* V7Co (space group Im-3m): PET-OMat-S (machine-learned potential) G_VRH 34.66 GPa, Young's modulus (Voigt–Reuss–Hill average) 97.88 GPa, elastic modulus C11 302.9 GPa, elastic modulus C12 126.9 GPa, elastic modulus C44 16.38 GPa, νH 0.412